rock-salt HfN (Fm-3m) by PBEsol (remark: doubtful: it includes the strain energy of another functional's geometry) => formation energy -1.97 eV per atom; vs observed: formation enthalpy -88.2 kcal/mol (B1, 298 K)
Cs2SbCl6 (I4_1/amd, #141), neutral missing Cs atom, supercell of 36 atoms by PBEsol (remark: doubtful) => cell spin magnetic moment 0.219 μ_B, largest on-site spin moment 0.023 μ_B
rubidium lanthanum oxide (RbLaO2) (R-3m, #166), (11-20) face, 7.5 Å slab by PET-OMat-S (machine-learned potential) => surface energy σ 0.65 J m⁻²
In4BAs2Sb3 (Cm, #8), Sn replacing In (next to 4 Sb), substituted fraction x = 1/12 by PBEsol => energy of substitution 0.36 eV